Compound, System, Theory, Remark, Result
gas-phase dissociative ionization e⁻ + TeMe(OtBu) → Te(OtBu)⁺ + CH3 + 2 e⁻, -, CCSD(T)//ωB97X-D3(BJ), not checked against measurements, thermodynamic threshold energy at 0 K 10.16 eV
Ta–O bond cleavage in TaO(OH)2-OTaO(OH)2 (a cluster model of Ta2O5) by HF2⁻ in aqueous solution, "2 further explicit waters, etchant at 1 mol/L, a path on which the metal first binds the new group", LC-ωPBE-D3(BJ)/SMD//B3LYP-D4, "this method missed its lab check; includes the metal's uptake of water; the metal may hold too few waters; forms with a further bridge, which can be much lower, were left out", "Gibbs free energy of the reactant complex relative to the separated reactants at 25 °C -42.1 kJ/mol; ΔG of the first intermediate (bond unbroken, new non-aqua ligand on the metal) vs. separated reactants at 25 °C -101.9 kJ/mol; free energy of the second transition state (formation of the Ta–F bond) relative to the isolated reactants at 25 °C -90.8 kJ/mol; free energy of intermediate 2, with the bond unbroken and a new non-aqua ligand on the metal centre, relative to the isolated reactants at 25 °C -149.6 kJ/mol; ΔG‡ for Ta-O bond cleavage via TS3 measured from the separated reactants at 25 °C -77.0 kJ/mol; Gibbs free energy of the product complex relative to the separated reactants at 25 °C -104.0 kJ/mol"